GGA-PBEsol run on trigonal Li2 Mn1 O2 (0001) surface in P-3m1, film thickness 10.5 Å finished: maximum site-projected spin moment = 4.129 μB
GGA-PBE run on monoclinic As4 Fe3 Li4 Mn1 O16 in Pm (remark: not the ground state) finished: maximum site-projected spin moment = 4.110 μB, energy of mixing ΔE_mix (reference states: LiMnAsO4 and LiFeAsO4, both in space group Pnma) = 1.244 meV/atom
r²SCAN run on tetragonal K2 O6 Sb1 Ta1 in P4/mmm, N_O (next to 1 Sb and 1 Ta), 16.7% N-doped (remark: doubtful) finished: maximum site-projected spin moment = 0.553 μB
GGA-PBEsol run on monoclinic O8 Ti3 V1 in C2/m finished: maximum site-projected spin moment = 0.659 μB
LDA run on monoclinic Cl2 Fe1 H4 O2 in C2/m finished: maximum site-projected spin moment = 3.428 μB
LDA run on orthorhombic Ca1 Mn1 O3 (100) surface in Pnma, film thickness 7.9 Å (remark: not the ground state) finished: maximum site-projected spin moment = 2.598 μB
PBE+D3(BJ) run on CdCl2-type NiI2, ultrathin sheet, number of layers: 2 (remark: not the ground state) finished: maximum site-projected spin moment = 1.229 μB
GGA-PBEsol run on trigonal Br1 Cr1 Li1 P1 (11-20) surface in P3m1, film thickness 7.0 Å finished: maximum site-projected spin moment = 3.393 μB